Computed values

When the neutral Y_In defect in a sheet of InYI6 (32-atom supercell, elemental reference states) is calculated with DFT-r2SCAN, the E_form is -4.20 eV. We ran PBEsol+DMFT on CuPdO2 [R-3m] and found that its largest screened d-shell local moment in the paramagnetic phase is 0.616 μB, its largest instantaneous d-shell magnetic moment is 1.076 μB and its quasiparticle mass enhancement is 2.153. When Pd2Sc3 [P4/mmm] is calculated with DFT-PBEsol, the atomic volume is 18.7 Å³ per atom. We ran DFT (LDA) on RhSeI [P21/m] (remark: doubtful: it relaxed to a cell whose proportions differ from the given one's by over 8%) and found that its atomic volume is 23.9 Å³ per atom. When Cd3Zn3S4Se2 [P1] is calculated with DFT-r2SCAN, the average electron effective mass is 0.15 mₑ. We ran DFT-HSE06 on the neutral V_Se defect (site 1 of 5) in SnGe7Se7Te [Pmm2] (32-atom supercell, elemental reference states) (remark: doubtful: it includes the strain energy of another functional's geometry) and found that its E_form is 2.87 eV. We ran MS0 on a (010) thin film of Pt2W (film thickness ~8 Å) and found that its electronic density of states near the Fermi level (within about 0.2 eV) is 0.862 states/eV per atom. We ran r2SCAN+SOC on the Nb5SiAs2(100) surface [I4/mcm] (t_film = 10.0 Å) and found that its electronic density of states near the Fermi level (within about 0.2 eV) is 0.596 states/eV per atom. We ran DFT-HSE06 on Sb substituting for As in BaPtAs2O8 [P-3] (1 in 6) (remark: doubtful: it includes the strain energy of another functional's geometry) and found that its ΔE_sub is 1.12 eV. We ran DFT-HSE06 on the (11-20) surface of GaBAs2 [P3m1] (14.6 Å film) and found that its calculated direct gap E_g,dir is 1.280 eV. We ran vdW-DF-C09 on Ga substituting for Al (10-fold site) in FeAl3Si2 [Pbcn] (1 in 12) and found that its electronic density of states near the Fermi level (within about 0.4 eV) is 0.260 states/eV per atom. We ran HSE12 on BiLaO4 [C2/c] and found that its calculated direct gap E_g,dir is 3.134 eV.